| Crystal | Space group | Theory | Volume [Å3/atom] |
|---|---|---|---|
| SnSi20As24 | C2/m | r²SCAN+rVV10 | 22.9 |
| holmium oxytelluride (Ho₂O₂Te) | I4/mmm | r²SCAN+rVV10 | 18.5 |